First-principles data

LAK on r2SCAN geometries gives a Zn atom (bonded to 4 O; 2.19 Å from the defect) at interstitial H (charge -1; as a hydroxyl; nearest metals Zn at 2.2 Å, In at 2.6 Å, Ga at 2.6 Å, In at 2.7 Å and In at 2.8 Å) in amorphous InGaZnO4 (cooled at 3 K/ps) (remark: such values missed their lab check; a learned potential made the glass; metals trap two of the electrons, and in HSE06 such forms are almost never as stable as charge +1; includes a lasting rearrangement of the glass) a C_Q(⁶⁷Zn) of 20.2 MHz.